Calculated properties

With DD-PBE0 on HSE06 geometries, we obtain for P replacing O in corundum (aluminium oxide) (charge 0, spin 1/2, about C2 symmetry) a N↑ − N↓ summed over all Al atoms of 0.10 electrons, a N↑ − N↓ summed over all O atoms of 0.25 electrons and a N↑ − N↓ summed over all P atoms of 0.64 electrons.